r²SCAN+rVV10 predicts that H substituting for O (4-fold site) in CaSc2MoO6 [R3] (1 in 24) has a net spin moment of the cell of 9 μB and a largest spin moment on one atom of 1.790 μB.
GAM predicts that Sb substituting for Ge in MgSc2GeO6 [R3] (25% Sb) has a net spin moment of the cell of 0.999 μB and a largest spin moment on one atom of 0.252 μB.
r²SCAN+rVV10 gives a neutral vacancy on the I sublattice in Ca2PbI6 (calcium lead iodide) [P-31m, no. 162] (27-atom cell) a net spin moment of the cell of 1 μB and a largest spin moment on one atom of 0.335 μB.
DFT-r2SCAN predicts that Nb incorporated on the Zr sublattice (site 1 of 2) in Zr2TiSiO8 [Cmm2, no. 35] (1 in 8) has a net spin moment of the cell of 1 μB and a largest spin moment on one atom of 0.420 μB.
DFT-r2SCAN predicts that P incorporated on the O sublattice (6-fold site) in Sr6ZrO8 (strontium zirconium oxide) [Fm-3m, no. 225] (12.5% P) has a net spin moment of the cell of 0.999 μB and a largest spin moment on one atom of 0.330 μB.
DFT-PBEsol gives a neutral vacancy on the B sublattice (site 3 of 3) in CrB2 (chromium boride) [P63/mmc, no. 194] (48-atom cell) (remark: doubtful) a net spin moment of the cell of 1.407 μB.
BEEF-vdW gives a neutral vacancy on the Zr sublattice in CuZrBr6 (copper zirconium bromide) [C2, no. 5] (32-atom cell) a net spin moment of the cell of 1.994 μB and a largest spin moment on one atom of 0.391 μB.
HSE06+D3(BJ) predicts that Bi incorporated on the Sn sublattice (next to 1 S and 5 Se) in VSnS2Se2 [Pm, no. 6] (25% Bi) has a net spin moment of the cell of 3.366 μB and a largest spin moment on one atom of 1.292 μB.
DFT-PBEsol predicts that As incorporated on the Zn sublattice (site 2 of 2) in 4H-ZnS (1 in 16) has a net spin moment of the cell of 1 μB and a largest spin moment on one atom of 0.329 μB.
DFT-PBEsol gives Ti incorporated on the Ga sublattice (site 1 of 2) in SrGa4O7 (strontium gallium oxide) [C2/c, no. 15] (1 in 8) (remark: doubtful: the moment doesn't fit the electron count, so bands are partly filled on this k-mesh) a net spin moment of the cell of 0.612 μB and a largest spin moment on one atom of 0.408 μB.
LDA (VWN) predicts that W incorporated on the Y sublattice in hexagonal Y2O3 [P-3m1, no. 164] (1 in 18) has a net spin moment of the cell of 3 μB and a largest spin moment on one atom of 1.588 μB.
r²SCAN+rVV10 predicts that W substituting for Si in In2Si2O7 [C2/m] (1 in 6) has a net spin moment of the cell of 1.926 μB.
DFT-PBEsol predicts that Zn incorporated on the In sublattice in spinel CdIn2O4 (1 in 16) has a net spin moment of the cell of 1 μB and a largest spin moment on one atom of 0.109 μB.
r²SCAN+rVV10 predicts that Co incorporated on the Al sublattice (next to 3 C) in Al6C3N2 [R-3m, no. 166] (1 in 18) (remark: doubtful: the moment doesn't fit the electron count, so bands are partly filled on this k-mesh) has a net spin moment of the cell of 1.625 μB and a largest spin moment on one atom of 1.366 μB.
DFT-r2SCAN predicts that N incorporated on the O sublattice (next to 1 Cr) in In2CrTeO8 [Cmmm, no. 65] (1 in 16) has a net spin moment of the cell of 3 μB and a largest spin moment on one atom of 1.834 μB.
r²SCAN+D3(BJ)-ATM gives Hf incorporated on the Y sublattice in intermetallic YRhZn4 [F-43m, no. 216] (1 in 4) (remark: doubtful) a net spin moment of the cell of 0.333 μB and a largest spin moment on one atom of 0.060 μB.